First-principles data

At the DFT-PBEsol level, Zr2H3 (Ia-3d) shows a net magnetic moment μ of 0.00 μB/atom. According to DFT-PBE, EuGe (Pnma, No. 62) has a net magnetic moment μ of 3.56 μB/atom. At the DFT-PBE level, TiBa2O4 (C2/m, No. 12) shows a net magnetic moment μ of 0.00 μB/atom. At the DFT-r2SCAN level, Mn2SrH6 (P6/mmm, No. 191) shows a net magnetic moment μ of 0.00 μB/atom. According to DFT-r2SCAN, Cr4CdCaTe8 (F-43m, No. 216) has a net magnetic moment μ of 0.86 μB/atom. At the r2SCAN+D4 level, NO2 (R-3m, No. 166) shows a net magnetic moment μ of 0.00 μB/atom. At the DFT-r2SCAN level, ThRh6SnAs3 (P-6m2) shows a net magnetic moment μ of 0.00 μB/atom. At the DFT-r2SCAN level, Y2MgCo4Zn (Pmm2) shows a net magnetic moment μ of 0.78 μB/atom. At the DFT-PBE level, Cu3CsS2 (P-3m1, No. 164) shows a net magnetic moment μ of 0.00 μB/atom. According to DFT-PBE, PbRbF3 (Pnma, No. 62) has a net magnetic moment μ of 0.00 μB/atom. At the r2SCANh level, chalcopyrite-type CuPN2 shows a net magnetic moment μ of 0.00 μB/atom. According to DFT-r2SCAN, NiB (I4_1/amd, No. 141) has a net magnetic moment μ of 0.00 μB/atom. At the DFT-PBE level, TiCu3CsS4 (Pma2, No. 28) shows a net magnetic moment μ of 0.00 μB/atom. According to DFT-r2SCAN, Ir5Sc2SiB2 (P4/mbm, No. 127) has a net magnetic moment μ of 0.00 μB/atom. According to DFT-r2SCAN, MnThC (P4_2/mmc, No. 131) has a net magnetic moment μ of 0.00 μB/atom. At the DFT-PBE level, rucklidgeite (Bi2PbTe4) (R-3m, No. 166) shows a net magnetic moment μ of 0.00 μB/atom. According to r2SCAN+D4, Bi3LiO4I2 (Amm2, No. 38) has a net magnetic moment μ of 0.00 μB/atom. At the DFT-r2SCAN level, Na3NiO3 (P-3m1) shows a net magnetic moment μ of 0.00 μB/atom. At the DFT-r2SCAN level, CuRb2F4 (Cmce, No. 64) (remark: the magnetic order is undecided) shows a net magnetic moment μ of 0.14 μB/atom. According to DFT-r2SCAN, Ti5Al2B4 (Immm) has a net magnetic moment μ of 0.00 μB/atom. At the DFT-PBE level, NaKBr2 (R-3m, No. 166) shows a net magnetic moment μ of 0.00 μB/atom. At the DFT-r2SCAN level, K4CuO4 (C2/m) shows a net magnetic moment μ of 0.11 μB/atom. According to DFT-HSE06, BiOF (Pnma, No. 62) has a net magnetic moment μ of 0.00 μB/atom. According to DFT-r2SCAN, PdIrCoTi (Pmmm, No. 47) has a net magnetic moment μ of 0.41 μB/atom.